First-principles data

the reaction [CH3][N]1[SiH2]2[N]([CH3])[C]12[CH3]* → cyclo[C(CH3)(NCH3)N(CH3)SiH2]* on Ni/Si-terminated NiSi(010) (axes b < a < c) was studied in r2SCAN+rVV10//rev-vdW-DF2 (remark: not checked against measurements; a bond is so stretched that an adsorbate may be little more than its pieces), where its energy of reaction with all species adsorbed separately equals 0.61 eV. Within r2SCAN+rVV10//rev-vdW-DF2, the elementary step SiH$_3$I* + * → SiH$_2$I* + H* on Mo$_5$Si$_3$(110) with Si termination (remark: not checked against measurements) is found to have an energy of reaction with all species adsorbed separately of -0.78 eV.